DFT results

carborundum (SiC) [P3m1, no. 156] ((0001)-plane biaxial strain: +0.75%) was studied in PBE0@PBE, where its theoretical smallest direct gap equals 4.551 eV. In experiments on unstrained SiC (cubic, F-43m), the smallest direct gap is 6.0 eV (300 K).